Computed values

Within HSE06+D3(BJ), an O vacancy with added N near the interface of amorphous HfO2 on monolayer WSe2 (2.0 Å into the amorphous HfO2 from interface 1) (remark: one site in one model; a metastable level; includes a wider rearrangement of the stack; this method missed its lab check) is found to have an E(+1/0) − E_v, 1L-WSe2 of 0.63 eV.